Calculated properties

* SrMnSn [P4/nmm]: optB88-vdW (remark: not the ground state) D(E) averaged from about 0.4 eV below to about 0.4 eV above E_F 0.865 states/eV per atom, spin polarisation in the vicinity of the Fermi level -27.48 %, largest atomic spin magnetic moment 3.505 μ_B